Relaxed structures from a DFT study of WF6 adsorbed on bare tetragonal SrTiO3(001), SrO-ended

They can include metastable forms and reference structures, such as a clean host or a free molecule. Learned potentials proposed many of the starting structures, and made any amorphous part.

A slab (F6O56Sr24Ti16W), relaxed in r2SCAN+rVV10 with the first 40 atoms held:
103
Lattice="11.0046 0 0 0 11.0046 0 0 0 29" pbc="T T F"
O 5.495 0.001 5
O 10.998 0.001 5
O 2.754 2.752 5
O 8.257 2.752 5
O 5.495 5.503 5
O 10.998 5.503 5
O 2.754 8.255 5
O 8.257 8.255 5
Sr 2.751 0.003 5.193
Sr 8.253 0.003 5.193
Sr 5.499 2.754 5.193
Sr 11.001 2.754 5.193
Sr 2.751 5.505 5.193
Sr 8.253 5.505 5.193
Sr 5.499 8.256 5.193
Sr 11.001 8.256 5.193
Ti 5.501 0.002 6.918
Ti 11.003 0.002 6.918
Ti 2.749 2.753 6.918
Ti 8.252 2.753 6.918
Ti 5.501 5.505 6.918
Ti 11.003 5.505 6.918
Ti 2.749 8.256 6.918
Ti 8.252 8.256 6.918
O 4.061 1.313 6.957
O 9.564 1.313 6.957
O 1.31 1.441 6.95
O 6.812 1.441 6.95
O 4.188 4.064 6.958
O 9.69 4.064 6.958
O 1.437 4.192 6.951
O 6.939 4.192 6.951
O 4.061 6.816 6.957
O 9.564 6.816 6.957
O 1.31 6.943 6.95
O 6.812 6.943 6.95
O 4.188 9.567 6.958
O 9.69 9.567 6.958
O 1.437 9.694 6.951
O 6.939 9.694 6.951
O 5.464 0.048 8.917
O 0.065 0.056 8.924
Sr 5.571 2.748 8.937
O 8.249 2.752 8.909
Sr 10.936 2.76 8.931
O 0.055 5.452 8.921
O 5.471 5.473 8.912
Sr 8.258 5.508 8.926
Sr 2.756 5.575 8.933
O 8.231 8.246 8.875
O 2.743 8.257 8.911
Sr 5.506 8.251 8.923
Sr 11.002 8.256 8.928
Sr 2.745 10.938 8.935
Sr 8.245 11.002 8.925
O 2.703 2.732 8.985
Ti 2.755 2.754 10.795
O 6.944 6.808 10.828
O 9.691 6.95 10.795
O 6.801 9.556 10.815
O 9.548 9.695 10.778
O 6.95 1.312 10.876
O 9.706 1.453 10.871
Ti 8.265 2.747 10.919
O 6.809 4.053 10.878
O 9.563 4.193 10.871
Ti 5.504 5.5 10.937
O 1.451 6.808 10.883
O 4.194 6.957 10.873
Ti 2.749 8.257 10.925
Ti 8.257 8.252 10.862
O 1.307 9.564 10.881
O 4.044 9.712 10.879
Ti 5.498 11.003 10.947
O 4.182 1.487 11.025
O 4.021 4.193 10.964
Ti 0.003 5.498 10.96
Ti 11.003 11.002 10.956
O 1.478 1.333 11.131
O 1.329 4.027 11.096
Sr 8.254 5.546 12.655
Sr 10.945 8.248 12.659
Sr 5.55 8.251 12.653
Sr 8.246 10.941 12.652
Sr 5.663 2.747 12.754
Sr 10.875 2.721 12.798
O 8.264 2.752 12.829
Sr 2.77 5.638 12.759
O 5.563 5.567 12.806
O 10.874 5.64 12.808
O 2.758 8.259 12.833
O 8.256 8.257 12.779
Sr 2.749 10.869 12.802
O 5.594 10.914 12.808
O 10.835 10.856 12.8
O 2.959 2.863 13.151
F 1.371 1.461 14.604
F 1.109 3.728 14.82
W 2.811 2.776 14.926
F 3.58 0.99 14.958
F 4.731 2.971 15.131
F 3.177 4.674 15.105
F 2.518 2.614 16.77
